Calculated properties

PET-OMat-S (machine-learned potential) gives V_{Br}^0 (4-fold site) in CsSn2Br5 (Fmmm, orthorhombic) (32-atom supercell, referenced to the pure elements) an energy of formation of 2.3 eV. r2SCAN meta-GGA gives Ta_{Fe}^0 in Ta2Fe3Co (R-3m, rhombohedral) (24-atom supercell, referenced to the pure elements) an energy of formation of 0.4 eV. HSE06 hybrid DFT predicts that V_{In}^0 in LaPd3In2 (P63/mmc, hexagonal) (36-atom supercell, referenced to the pure elements) (remark: doubtful: it includes the strain energy of another functional's geometry) has an energy of formation of 2.0 eV. r²SCAN+rVV10 gives Cr_{i}^0 in K3CrH6 (Fm-3m, cubic) (40-atom supercell, referenced to the pure elements) (remark: doubtful: it includes the strain energy of another functional's geometry) an energy of formation of 3.3 eV. SCAN+rVV10 predicts that V_{P}^0 (site 4 of 4) in InGa6P7 (Imm2, orthorhombic) (28-atom supercell, referenced to the pure elements) (remark: doubtful: it includes the strain energy of another functional's geometry) has an energy of formation of 2.9 eV. HSE06 hybrid DFT gives Ta_{Nb}^0 (site 3 of 3) in Ta8Nb5 (P-1, triclinic) (26-atom supercell, Ta-rich conditions) (remark: doubtful: it includes the strain energy of another functional's geometry) an energy of formation of 0.0 eV. HSE06 hybrid DFT gives V_{C}^0 (site 2 of 2) in Hf7C3 (R-3m, rhombohedral) (30-atom supercell, Hf-rich conditions) (remark: doubtful: it includes the strain energy of another functional's geometry) an energy of formation of 0.4 eV. HSE06 hybrid DFT gives V_{Cd}^0 (site 2 of 4) in Cd4ZnSeTe4 (Cm, monoclinic) (30-atom supercell, referenced to the pure elements) (remark: doubtful: it includes the strain energy of another functional's geometry) an energy of formation of 3.5 eV. r2SCAN meta-GGA gives V_{C}^0 (next to 4 Nb and 2 Ti) in Ti5Nb3C2N6 (Pm, monoclinic) (32-atom supercell, referenced to the pure elements) an energy of formation of 0.8 eV. DFT (PBEsol) predicts that a neutral Nb-on-Mn antisite in ZrNbMn4 (F-43m) (24-atom cell, from the pure elements) has an energy of formation of 0.9 eV. r²SCAN+rVV10 predicts that a neutral S vacancy in Pd3NiS4 (P42/m) (32-atom cell, from the pure elements) has an energy of formation of 3.4 eV. PET-OMAD-S (machine-learned potential) gives Si_{C}^0 in Sc3SiC (Pm-3m, cubic) (35-atom supercell, referenced to the pure elements) an energy of formation of 3.9 eV.